Simulation summary

formula & case & functional & remark & result \\
\hline
wurtzite Ga$_{0.75}$Sc$_{0.25}$N doped with 16.7% Gd on the cation sites & no applied stress, one SQS realization with cell contents Ga$_{28}$Sc$_{12}$Gd$_{8}$N$_{48}$, uniformly poled (one domain) & LDA & not checked against measurements & piezoelectric constant e$_{33}$ 2.25 C/m2; piezoelectric constant e$_{31}$ -0.61 C/m2; piezoelectric constant e$_{15}$ -0.31 C/m2; e31,f piezoelectric coefficient of a substrate-clamped film -2.07 C/m2 \\
polar orthorhombic (Pca21) Hf$_{0.5}$Zr$_{0.5}$O$_{2}$ with Y on 6.25% of the cation sites and compensating vacancies on 1.56% of the O sites & (001) film with ε$_{xx}$ = ε$_{yy}$ = -3% in the film plane, one quasirandom Hf$_{15}$Zr$_{15}$Y$_{2}$O$_{63}$ supercell, monodomain, index 1 for the long axis, index 3 for the polarization direction relative to fluorite & LDA & not checked against measurements; functionals disagree widely & piezoelectric constant e$_{33}$ -0.79 C/m2 \\
polar orthorhombic (Pca21) HfO$_{2}$ with Al on 6.25% of the cation sites and compensating vacancies on 1.56% of the O sites & (111) film with ε$_{xx}$ = ε$_{yy}$ = 0% in the film plane, one quasirandom Hf$_{30}$Al$_{2}$O$_{63}$ supercell, monodomain, index 1 for the long axis, index 3 for the polarization direction relative to fluorite & r²SCAN+rVV10 & not checked against measurements & piezoelectric constant e$_{33}$ -1.55 C/m2; piezoelectric constant e$_{31}$ -1.99 C/m2; piezoelectric constant e$_{32}$ -1.67 C/m2; piezoelectric constant e$_{15}$ -0.39 C/m2; piezoelectric constant e$_{24}$ 0.82 C/m2 \\
wurtzite GaN doped with 16.7% Sc on the cation sites & (0001) film, equibiaxial strain 0%, one SQS realization (Ga$_{40}$Sc$_{8}$N$_{48}$), single polarization domain & LDA & not checked against measurements & piezoelectric constant e$_{33}$ 1.24 C/m2; piezoelectric constant e$_{31}$ -0.52 C/m2; piezoelectric constant e$_{15}$ -0.31 C/m2; e31,f piezoelectric coefficient of a substrate-clamped film -1.00 C/m2 \\
wurtzite BeO with Zn on 41.7% of the cation sites & stress-free, one quasi-random Be28Zn20O48 cell, single domain & HSE06 & not checked against measurements & piezoelectric constant e$_{33}$ 0.85 C/m2; piezoelectric constant e$_{31}$ 0.12 C/m2; piezoelectric constant e$_{15}$ 0.09 C/m2; e31,f piezoelectric coefficient of a substrate-clamped film -0.15 C/m2 \\
wurtzite AlN doped with 25% Er on the cation sites & no applied stress, one SQS realization with cell contents Al$_{36}$Er$_{12}$N$_{48}$, uniformly poled (one domain) & r²SCAN & not checked against measurements & piezoelectric constant e$_{33}$ 1.87 C/m2; piezoelectric constant e$_{31}$ -0.71 C/m2; piezoelectric constant e$_{15}$ -0.35 C/m2; e31,f piezoelectric coefficient of a substrate-clamped film -1.55 C/m2 \\
Hf$_{0.5}$Zr$_{0.5}$O$_{2}$ in the polar orthorhombic Pca2_1 structure with Gd replacing 6.25% and Sc replacing 6.25% of the cations, charge-balanced by vacancies on 3.12% of the O sites & cell and ions relaxed to zero stress, single Hf$_{14}$Zr$_{14}$Gd$_{2}$Sc$_{2}$O$_{62}$ SQS cell, single-domain state, 1 along the long axis, 3 along P measured from the fluorite phase & r²SCAN+rVV10 & not checked against measurements; the polar phase is strongly distorted; functionals disagree widely & piezoelectric constant e$_{33}$ 0.03 C/m2 \\
polar o-HfO$_{2}$ co-doped on the cation sublattice with In (3.12%) and Nb (3.12%) & cell and ions relaxed to zero stress, single Hf$_{30}$InNbO$_{64}$ SQS cell, single-domain state, 1 along the long axis, 3 along P measured from the fluorite phase & GGA-PBEsol & not checked against measurements & piezoelectric constant e$_{33}$ -1.34 C/m2; piezoelectric constant e$_{31}$ -1.71 C/m2; piezoelectric constant e$_{32}$ -1.43 C/m2; piezoelectric constant e$_{15}$ -0.25 C/m2; piezoelectric constant e$_{24}$ 0.69 C/m2 \\
polar orthorhombic (Pca21) ZrO$_{2}$ with Y on 6.25% of the cation sites and compensating vacancies on 1.56% of the O sites & (111) film with ε$_{xx}$ = ε$_{yy}$ = 0% in the film plane, one quasirandom Zr$_{30}$Y$_{2}$O$_{63}$ supercell, monodomain, index 1 for the long axis, index 3 for the polarization direction relative to fluorite & LDA & not checked against measurements & piezoelectric constant e$_{33}$ -1.55 C/m2; piezoelectric constant e$_{31}$ -0.67 C/m2; piezoelectric constant e$_{32}$ -1.58 C/m2; piezoelectric constant e$_{15}$ -0.07 C/m2; piezoelectric constant e$_{24}$ 0.79 C/m2 \\
wurtzite AlN doped with 33.3% Gd on the cation sites & no applied stress, one SQS realization with cell contents Al$_{32}$Gd$_{16}$N$_{48}$, uniformly poled (one domain) & r²SCAN+rVV10 & not checked against measurements & piezoelectric constant e$_{33}$ 1.81 C/m2; piezoelectric constant e$_{31}$ -0.78 C/m2; piezoelectric constant e$_{15}$ -0.47 C/m2; e31,f piezoelectric coefficient of a substrate-clamped film -1.69 C/m2 \\
Si-alloyed polar Pca2₁ Hf$_{0.5}$Zr$_{0.5}$O$_{2}$ with Si on 6.25% of cation sites & (111) film with ε$_{xx}$ = ε$_{yy}$ = 0% in the film plane, one quasirandom Hf$_{15}$Zr$_{15}$Si$_{2}$O$_{64}$ supercell, monodomain, index 1 for the long axis, index 3 for the polarization direction relative to fluorite & r²SCAN & not checked against measurements & piezoelectric constant e$_{33}$ -1.72 C/m2; piezoelectric constant e$_{31}$ -2.34 C/m2; piezoelectric constant e$_{32}$ -1.50 C/m2; piezoelectric constant e$_{15}$ -0.56 C/m2; piezoelectric constant e$_{24}$ 0.66 C/m2 \\
Ca and V co-doped wurtzite AlN (8.33% and 4.17% of cation sites, respectively) & no applied stress, one SQS realization with cell contents Al$_{42}$Ca$_{4}$V$_{2}$N$_{48}$, uniformly poled (one domain) & HSE06 & not checked against measurements & piezoelectric constant e$_{33}$ 1.57 C/m2; piezoelectric constant e$_{31}$ -0.55 C/m2; piezoelectric constant e$_{15}$ -0.30 C/m2; e31,f piezoelectric coefficient of a substrate-clamped film -1.15 C/m2 \\
wz-Zn$_{0.67}$Mg$_{0.33}$O alloyed with S at an anion fraction of 2.08% & no applied stress, one SQS realization with cell contents Zn$_{32}$Mg$_{16}$O$_{47}$S, uniformly poled (one domain) & HSE06 & not checked against measurements & piezoelectric constant e$_{33}$ 1.32 C/m2; piezoelectric constant e$_{31}$ -0.57 C/m2; piezoelectric constant e$_{15}$ -0.42 C/m2; e31,f piezoelectric coefficient of a substrate-clamped film -1.24 C/m2 \\
Hf$_{0.5}$Zr$_{0.5}$O$_{2}$, polar orthorhombic phase (Pca21) & (001) film with ε$_{xx}$ = ε$_{yy}$ = 0% in the film plane, one quasirandom Hf$_{16}$Zr$_{16}$O$_{64}$ supercell, monodomain, index 1 for the long axis, index 3 for the polarization direction relative to fluorite & r²SCAN+rVV10 & not checked against measurements & piezoelectric constant e$_{33}$ -1.52 C/m2; piezoelectric constant e$_{31}$ -1.60 C/m2; piezoelectric constant e$_{32}$ -1.65 C/m2; piezoelectric constant e$_{15}$ -0.24 C/m2; piezoelectric constant e$_{24}$ 0.68 C/m2 \\
polar o-Hf$_{0.5}$Zr$_{0.5}$O$_{2}$ co-doped on the cation sublattice with Lu (12.5%) and Ta (12.5%) & cell and ions relaxed to zero stress, single Hf$_{12}$Zr$_{12}$Lu$_{4}$Ta$_{4}$O$_{64}$ SQS cell, single-domain state, 1 along the long axis, 3 along P measured from the fluorite phase & r²SCAN+rVV10 & not checked against measurements & piezoelectric constant e$_{33}$ -1.54 C/m2; piezoelectric constant e$_{31}$ -1.83 C/m2; piezoelectric constant e$_{32}$ -1.63 C/m2; piezoelectric constant e$_{15}$ -0.28 C/m2; piezoelectric constant e$_{24}$ 0.70 C/m2 \\
polar orthorhombic (Pca21) Hf$_{0.5}$Zr$_{0.5}$O$_{2}$ with Ca on 3.12% of the cation sites and compensating vacancies on 1.56% of the O sites & (001) film with ε$_{xx}$ = ε$_{yy}$ = -3% in the film plane, one quasirandom Zr$_{16}$Hf$_{15}$CaO$_{63}$ supercell, monodomain, index 1 for the long axis, index 3 for the polarization direction relative to fluorite & GGA-PBEsol & not checked against measurements; functionals disagree widely & piezoelectric constant e$_{33}$ -0.38 C/m2 \\
wurtzite GaN doped with 16.7% La on the cation sites & (0001) film, equibiaxial strain +2%, one SQS realization (Ga$_{40}$La$_{8}$N$_{48}$), single polarization domain & GGA-PBEsol & not checked against measurements & piezoelectric constant e$_{33}$ 1.23 C/m2; piezoelectric constant e$_{31}$ -0.39 C/m2; piezoelectric constant e$_{15}$ -0.32 C/m2; e31,f piezoelectric coefficient of a substrate-clamped film -0.84 C/m2 \\
wurtzite AlN with In on 12.5% of the cation sites and La on 12.5% of the cation sites & stress-free, one quasi-random Al36In6La6N48 cell, single domain & GGA-PBEsol & not checked against measurements & piezoelectric constant e$_{33}$ 1.61 C/m2; piezoelectric constant e$_{31}$ -0.65 C/m2; piezoelectric constant e$_{15}$ -0.55 C/m2; e31,f piezoelectric coefficient of a substrate-clamped film -1.26 C/m2 \\
Zn and Si co-doped wurtzite AlN (8.33% and 8.33% of cation sites, respectively) & (0001) film, equibiaxial strain +2%, one SQS realization (Al$_{40}$Zn$_{4}$Si$_{4}$N$_{48}$), single polarization domain & r²SCAN & not checked against measurements & piezoelectric constant e$_{33}$ 1.73 C/m2; piezoelectric constant e$_{31}$ -0.42 C/m2; piezoelectric constant e$_{15}$ -0.16 C/m2; e31,f piezoelectric coefficient of a substrate-clamped film -0.97 C/m2 \\
polar orthorhombic (Pca21) ZrO$_{2}$ with Gd on 12.5% of the cation sites and compensating vacancies on 3.12% of the O sites & cell and ions relaxed to zero stress, single Zr$_{28}$Gd$_{4}$O$_{62}$ SQS cell, single-domain state, 1 along the long axis, 3 along P measured from the fluorite phase & r²SCAN+rVV10 & not checked against measurements; a more distorted form of the stress-free polar phase is lower & piezoelectric constant e$_{33}$ -1.12 C/m2; piezoelectric constant e$_{31}$ -0.15 C/m2; piezoelectric constant e$_{32}$ -1.19 C/m2; piezoelectric constant e$_{15}$ 0.04 C/m2; piezoelectric constant e$_{24}$ 0.84 C/m2 \\
polar orthorhombic (Pca21) ZrO2 with Sc on 6.25% of the cation sites and compensating vacancies on 1.56% of the O sites & (111) film at +3% biaxial strain, one quasi-random Zr30Sc2O63 cell, single domain, axis 1 the long one and 3 along the polarization as counted from fluorite & LDA & not checked against measurements & piezoelectric constant e$_{33}$ -1.98 C/m2; piezoelectric constant e$_{31}$ -1.53 C/m2; piezoelectric constant e$_{32}$ -2.81 C/m2; piezoelectric constant e$_{15}$ -0.10 C/m2; piezoelectric constant e$_{24}$ 1.46 C/m2 \\
wurtzite Zn0.67Mg0.33O with Al on 12.5% of the cation sites and compensating vacancies on 6.25% of the cation sites & stress-free, one quasi-random Zn23Mg16Al6O48 cell, single domain & HSE06 & not checked against measurements & piezoelectric constant e$_{33}$ 1.47 C/m2; piezoelectric constant e$_{31}$ -0.55 C/m2; piezoelectric constant e$_{15}$ -0.39 C/m2; e31,f piezoelectric coefficient of a substrate-clamped film -1.33 C/m2 \\
w-AlN:Y with Y at 8.33% of cation sites, filling adjacent (0001) cation layers successively & unstrained single-domain Al$_{44}$Y$_{4}$N$_{48}$ supercell & LDA & not checked against measurements & piezoelectric constant e$_{33}$ 1.70 C/m2; piezoelectric constant e$_{31}$ -0.62 C/m2; piezoelectric constant e$_{15}$ -0.44 C/m2; e31,f piezoelectric coefficient of a substrate-clamped film -1.26 C/m2 \\
wurtzite ZnO doped with 25% Be on the cation sites & (0001) film, equibiaxial strain +2%, one SQS realization (Zn$_{36}$Be$_{12}$O$_{48}$), single polarization domain & r²SCAN+rVV10 & not checked against measurements & piezoelectric constant e$_{33}$ 1.54 C/m2; piezoelectric constant e$_{31}$ -0.43 C/m2; piezoelectric constant e$_{15}$ -0.33 C/m2; e31,f piezoelectric coefficient of a substrate-clamped film -1.21 C/m2 \\
wurtzite AlN with Sr on 25% of the cation sites and Zr on 25% of the cation sites & stress-free, one quasi-random Al24Sr12Zr12N48 cell, single domain & LDA & not checked against measurements & piezoelectric constant e$_{33}$ 2.08 C/m2; piezoelectric constant e$_{31}$ -0.49 C/m2; piezoelectric constant e$_{15}$ -0.40 C/m2; e31,f piezoelectric coefficient of a substrate-clamped film -1.90 C/m2 \\
Be and Ti co-doped wurtzite AlN (8.33% and 8.33% of cation sites, respectively) & no applied stress, one SQS realization with cell contents Al$_{40}$Be$_{4}$Ti$_{4}$N$_{48}$, uniformly poled (one domain) & GGA-PBEsol & not checked against measurements & piezoelectric constant e$_{33}$ 1.87 C/m2; piezoelectric constant e$_{31}$ -0.58 C/m2; piezoelectric constant e$_{15}$ -0.25 C/m2; e31,f piezoelectric coefficient of a substrate-clamped film -1.30 C/m2 \\
wurtzite-type ZnO & stress-free, single domain & r²SCAN & - & piezoelectric constant e$_{33}$ 1.26 C/m2; piezoelectric constant e$_{31}$ -0.64 C/m2; piezoelectric constant e$_{15}$ -0.50 C/m2; e31,f piezoelectric coefficient of a substrate-clamped film -1.29 C/m2 \\
wurtzite AlN with Sr on 25% of the cation sites and Hf on 25% of the cation sites & stress-free, one quasi-random Al24Sr12Hf12N48 cell, single domain & GGA-PBEsol & not checked against measurements & piezoelectric constant e$_{33}$ 1.72 C/m2; piezoelectric constant e$_{31}$ -0.41 C/m2; piezoelectric constant e$_{15}$ -0.32 C/m2; e31,f piezoelectric coefficient of a substrate-clamped film -1.65 C/m2 \\
wurtzite AlN doped with 66.7% Ga on the cation sites & no applied stress, one SQS realization with cell contents Ga$_{32}$Al$_{16}$N$_{48}$, uniformly poled (one domain) & LDA & not checked against measurements & piezoelectric constant e$_{33}$ 1.02 C/m2; piezoelectric constant e$_{31}$ -0.52 C/m2; piezoelectric constant e$_{15}$ -0.35 C/m2; e31,f piezoelectric coefficient of a substrate-clamped film -0.78 C/m2 \\
polar o-ZrO$_{2}$ co-doped on the cation sublattice with Mg (3.12%) and Ta (6.25%) & cell and ions relaxed to zero stress, single Zr$_{29}$Ta$_{2}$MgO$_{64}$ SQS cell, single-domain state, 1 along the long axis, 3 along P measured from the fluorite phase & GGA-PBEsol & not checked against measurements & piezoelectric constant e$_{33}$ -1.57 C/m2; piezoelectric constant e$_{31}$ -1.73 C/m2; piezoelectric constant e$_{32}$ -1.79 C/m2; piezoelectric constant e$_{15}$ -0.28 C/m2; piezoelectric constant e$_{24}$ 0.78 C/m2 \\
wurtzite Al0.67Sc0.33N with Mg on 2.08% of the cation sites and Ti on 2.08% of the cation sites & stress-free, one quasi-random Al30Sc16TiMgN48 cell, single domain & GGA-PBEsol & not checked against measurements & piezoelectric constant e$_{33}$ 2.83 C/m2; piezoelectric constant e$_{31}$ -0.76 C/m2; piezoelectric constant e$_{15}$ -0.23 C/m2; e31,f piezoelectric coefficient of a substrate-clamped film -2.93 C/m2 \\
Mg and Hf co-doped wurtzite GaN (8.33% and 8.33% of cation sites, respectively) & (0001) film, equibiaxial strain 0%, one SQS realization (Ga$_{40}$Mg$_{4}$Hf$_{4}$N$_{48}$), single polarization domain & r²SCAN & not checked against measurements & piezoelectric constant e$_{33}$ 1.17 C/m2; piezoelectric constant e$_{31}$ -0.46 C/m2; piezoelectric constant e$_{15}$ -0.27 C/m2; e31,f piezoelectric coefficient of a substrate-clamped film -0.84 C/m2 \\